DFT results

According to DFT-PBE, RbScO2 in P63/mmc (-1.5% biaxial strain in the (0001) plane) has a hole effective mass (harmonic mean over directions) of 1.256 m_0, a strain energy of 5.860 meV atom⁻¹ and a mean in-plane stress σ_∥ (positive = tensile) of -4.039 GPa.
At the GLLB-SC level, Zn6S5Se in P3m1 (-1% biaxial strain in the (0001) plane) shows a hole effective mass (harmonic mean over directions) of 0.457 m_0.
According to PBE+D3(BJ), MgS in P63mc (+2% biaxial strain in the (0001) plane) has a hole effective mass (harmonic mean over directions) of 0.669 m_0, a strain energy of 5.488 meV atom⁻¹ and a mean in-plane stress σ_∥ (positive = tensile) of 1.985 GPa.
At the r2SCAN+rVV10 level, zinc-blende CdSe in F-43m shows a hole effective mass (harmonic mean over directions) of 0.222 m_0. Measurements on CdSe (P63mc) find a hole mass of 0.6 m_e.
At the DFT-PBEsol level, GeSi2O6 in C222 (+1.5% biaxial strain in the (001) plane) (remark: doubtful) shows a hole effective mass (harmonic mean over directions) of 2.774 m_0.
According to DFT-PBE, Cd5SeTe4 in R3m has a hole effective mass (harmonic mean over directions) of 0.117 m_0, a VRH shear modulus G of 13.39 GPa, an E_VRH of 35.84 GPa, a C11 of 58.23 GPa and a C12 of 27.88 GPa.
According to DFT-r2SCAN, SrCeO3 in P3m1 has a hole effective mass (harmonic mean over directions) of 2.826 m_0, a VRH shear modulus G of 33.21 GPa, an E_VRH of 90.61 GPa, a C11 of 188.2 GPa and a C12 of 132.9 GPa.
At the PBE+D3(BJ) level, TlGaS2 in P-6m2 shows a hole effective mass (harmonic mean over directions) of 0.148 m_0.
According to PBE+D3(BJ), W2Se3Te in Pmn21 (remark: doubtful) has a hole effective mass (harmonic mean over directions) of 0.938 m_0.
At the revPBE level, BaSrHf2O6 in Fm-3m (remark: doubtful) shows a hole effective mass (harmonic mean over directions) of 1.287 m_0.
At the GLLB-SC level, KInTe2 in I4/mcm (+3% biaxial strain in the (110) plane) shows a hole effective mass (harmonic mean over directions) of 0.760 m_0.
According to r2SCAN+D3(BJ), AlBNP in P-6m2 has a hole effective mass (harmonic mean over directions) of 0.236 m_0.